DFT results

Ta₃W(PO₄)₆ (space group R3, #146), T = 300 K by r²SCAN+U → phonon thermal conductivity in the a direction inside one 100 nm grain 1.5 W/(m K), lattice thermal conductivity along the b axis within a single 100 nm grain 1.5 W/(m K), phonon thermal conductivity in the c direction inside one 100 nm grain 1.3 W/(m K)